Calculations on orthorhombic BGaP2 (Pmc2_1, no. 26) with r²SCAN yield a unit-cell parameter a of 3.472 angstrom, a b of 6.171 angstrom, a lattice parameter c of 5.818 angstrom, a ρ_calc of 3.795 g/cm^3 and an average nearest-neighbor distance of 2.078 angstrom.